Calculated properties

amorphous Al2O3 with 7.2 OH per nm², reaction Mo(C6H6)2 → Mo(C6H6)* + C6H6 at a full inhibitor layer of (dimethylamino)trimethylsilane (bound by SiMe3(NMe2) + H* → SiC3H9* + C2H7N; 2.7 per nm²), less one molecule per cell,, 1.11 nm² cell by HSE06-D3(BJ)//r2SCAN+rVV10 (remark: not checked against measurements; from a constrained structure, not a true saddle; one patch of a glass that a learned potential made; the slab has a lower form; the true top may be higher) => barrier height measured from the adsorbed state 1.50 eV
a 4-atom Ni cluster on bare β-Mo2N(001), lowest form found, unreacted with the surface by RPBE (remark: the same calculation in r2SCAN+rVV10 missed its lab check; rests on an intact structure that is metastable against reacting with the surface) => detachment energy of one atom to an isolated adatom 0.28 eV
bare W(110), reaction Hf(NEtMe)4 → Hf(NEtMe)3* + NEtMe* (Hf(NEtMe)4 = tetrakis(ethylmethylamido)hafnium) at a full inhibitor layer of ethanol (bound by EtOH → C2H5O* + ½ H2; 6.7 per nm²), less one molecule per cell,, 1.48 nm² cell, gas at 10 Pa by transition-state theory on rev-vdW-DF2//r2SCAN+rVV10 (remark: not checked against measurements; a higher saddle may lie on the way; from a constrained structure, not a true saddle; the reference layer relaxed to a lower form; with estimated vibrations) => log10 of the surface reaction rate constant relative to the adsorbed state, k in s⁻¹, T = 250 °C -25.9
dissociation of aqueous C3H8NO2⁺ into H⁺ and C3H7NO2, ligand, in any protonation state: L-alaninate by LC-ωPBE-D3(BJ)/SMD//B3LYP-D4 with no outer waters and a literature proton hydration energy (remark: the same calculation in ωB97M-V/SMD missed its lab check; the method's mean absolute error on like measurements is 3.8 log units) => ionisation constant pKa at 25 °C 3.6
reaction 1/2 [RuF5]2(g) + 5/2 H2(g) → Ru(s) + 5 HF(g) by optB88-vdW//rev-vdW-DF2 (remark: this method missed its lab check, putting depositions too far uphill) => E_elec(products) − E_elec(reactants) -3.06 eV, free energy change of the reaction at 200 °C, 1 bar of each gas -4.29 eV, free energy change of the reaction at 300 °C, 1 bar of each gas -4.60 eV, free energy change of the reaction at 400 °C, 1 bar of each gas -4.91 eV
gaseous SiMeBr3, name: tribromo(methyl)silane by ωB97M-V//ωB97X-D3(BJ) => ΔE for cation relaxation from the neutral equilibrium structure -0.56 eV
amorphous In-Zn oxide (In:Zn = 1:5), Zn atom (bonded to 4 O; 2.90 Å from the defect) at interstitial H (charge -1; as H on metal; nearest metals Zn at 1.6 Å, Zn at 1.9 Å, Zn at 2.4 Å, Zn at 2.4 Å and Zn at 2.9 Å) by r2SCAN (remark: such values missed their lab check; a learned potential made the glass; usually not the lowest form at this charge) => ⁶⁷Zn quadrupole coupling constant (C_Q) -17.1 MHz, asymmetry η_Q of the quadrupole coupling tensor 0.82
khatyrkite (copper dialuminide), Cu_{Al} center by RPBE (remark: not checked against measurements) => trace of the relaxation volume tensor -3.8 Å^3, biaxial strain coefficient of the formation energy, (001) plane, tensile strain positive -1 meV/%, dE_f/dε (uniaxial stress ∥ [100], tensile ε > 0) 0 meV/%
Y2Rh3Sn5 (Cmc21), r2SCAN structure, axes a < c < b by PBEsol + Boltzmann transport with a constant relaxation time (remark: the same calculation in r2SCAN missed its lab check on Hall coefficients for a constant mean free path; so anisotropic that a polycrystal's value can lie far from the mean) => ordinary Hall effect (OHE) coefficient in a weak a-axis magnetic field at 295 K (negative for electrons) 8.50 ×10⁻¹⁰ m³/C, 295 K ordinary Hall coeff. (low field, B along b, − for electrons, + for holes) 3.07 ×10⁻¹⁰ m³/C, low-field ordinary R_H (295 K, H ∥ c) 5.91 ×10⁻¹⁰ m³/C, orientationally averaged weak-field ordinary Hall coefficient at 295 K 5.83 ×10⁻¹⁰ m³/C
hydrogenated amorphous silicon carbonitride (SiCN:H) with 39% H (modelled as Si36N22C28H54), reaction Si-CH3 + HF → Si-F + CH4 of one molecule with one Si-CH3 bond, at one 1.85 Å bond picked for a low product, with the attacked Si bonded to 2 N and 2 C, and the leaving C to 3 H and 1 Si at angles of 108°, 110° and 114° to the bond by transition-state theory on r2SCAN+rVV10 (remark: not checked against measurements; the glass is a bond-switching model; may be several orders of magnitude too high; the highest of 2 saddles; no tunnelling or back reaction) => base-10 logarithm of the unimolecular rate constant in s⁻¹ for reaction of the pre-reactive complex at 25 °C -17.6, log₁₀ of the pseudo-first-order rate constant per bond in s⁻¹, in equilibrium with gas at 1 bar and 25 °C -23.1
a free-standing (-111) film of 6 cation layers cut from monoclinic (P21/c) HfO2, bare, doped with 1 Mg for Hf and 1 O vacancy per 44 Å² cell, dopants in the outermost cation layer by r2SCAN+rVV10 (remark: not checked against measurements; the k-mesh can miss a band edge) => depth of the valence band maximum below the vacuum level of the face near the dopants 6.55 eV, ionization energy (IE) on the side opposite the dopants 6.84 eV, dopant-side electron affinity 2.36 eV, electron affinity χ on the far side of the film 2.65 eV, calculated electronic band gap (counting any surface states) 4.19 eV
the reaction cyclo[C(CCH)CCHCHCH]* → cyclo[C(CC)CCHCHCH]* + H* on Al/Ir-terminated IrAl(110) by rev-vdW-DF2 (remark: this method missed its lab check) => energy barrier for the surface reaction from the adsorbed initial state 1.35 eV